α-cristobalite SiO2(101) with 4.9 single silanols per nm², intact adsorbed (benzene)(1,3-cyclohexadiene)ruthenium, coverage 0.61 per nm²; r2SCAN on r2SCAN+rVV10 geometries; vacuum level with the adsorbate relative to that of the adsorbate-free surface: -0.50 eV
bare alpha-Al2O3 (0001), intact adsorbed ClF3, adsorbed at an areal density of 0.73/nm²; r2SCAN on r2SCAN+rVV10 geometries (remark: at best metastable, as a reacted form is lower); vacuum level with the adsorbate relative to that of the adsorbate-free surface: -0.35 eV